Calculated properties

According to r²SCAN+rVV10, VO2F·H2O [P1] has a volume per atom of 9.2 Å³/atom.

According to r²SCAN+rVV10, K2PtTe2 [Immm] has a volume per atom of 31.8 Å³/atom.

At the DD-r²SCANH with spin-orbit coupling level, Cd2SF2 [P-3m1] shows a calculated energy gap of 2.90 eV.

At the r²SCAN+rVV10 level, the (100) KNO3 surface [Pmmn] shows an ionization energy of 5.78 eV.

According to r²SCAN, against HSE06's band edges, Zn incorporated on the Cu sublattice in Cu2Ga2S3Te [C2] has an acceptor level above the VBM of 1.77 eV.

At the HSE06 hybrid DFT level, Li6TaSb17O48 [C2/m] shows a calculated fundamental gap including spin–orbit effects of 2.59 eV, a density ρ of 6.34 g cm⁻³ and a decomposition energy ΔEd (compound minus competing phases) of 34 meV/atom.

According to r2SCAN meta-GGA, the (110) BCaFN2Sr surface [Pnma] has a surface energy per unit area of 0.80 J m-2.

At the r²SCAN+rVV10 level, Cs20Li2Ag8BiTa9Te40 [F222] shows a rigidity modulus of 5 GPa and a Young modulus of 14 GPa.

According to HSE06 hybrid DFT, Al8F3Ga7H2K15NO28 [P1] has a calculated minimum direct band gap of 4.96 eV, a calculated fundamental gap including spin–orbit effects of 4.96 eV, a density ρ of 3.14 g cm⁻³ and a decomposition energy ΔEd (compound minus competing phases) of 24 meV/atom.

At the r2SCAN meta-GGA level, the scandium vanadium carbide ScV5C5 [P2/m] shows a volume per atom of 10.3 Å³/atom.

According to r2SCAN meta-GGA, the Fe-Co-Ga compound Fe5CoGa2 [Pbam] has a volume per atom of 12.1 Å³/atom.

According to r2SCAN meta-GGA, a (010) slab of Pd-Pb-Bi compound Pd3Pb3Bi4 [Cmcm] (slab: large) has a DFT-r2SCAN adsorption energy of atomic hydrogen of 0.05 eV, a DFT-r2SCAN CO adsorption energy of -1.12 eV and an E_ads(H) − E_ads(CO) (r²SCAN) of 1.17 eV.

According to HSE06 hybrid DFT, PbO [I4/mmm] has a calculated energy gap of 2.81 eV. Experimentally, PbO (tetragonal, P4/nmm) has a band gap of 1.9 eV (indirect).

According to r2SCAN meta-GGA, the (311) surface of ScO [Fm-3m] has a surface energy per unit area of 1.19 J m-2.

At the r2SCAN meta-GGA level, the (001) BCd2O5Tl surface [P2/m] shows a surface energy per unit area of 1.14 J m-2.

According to HSE06 hybrid DFT, AgO6TaTe [P312] has a calculated minimum direct band gap of 3.05 eV, a calculated fundamental gap including spin–orbit effects of 2.46 eV, a density ρ of 6.64 g cm⁻³ and a decomposition energy ΔEd (compound minus competing phases) of 11 meV/atom.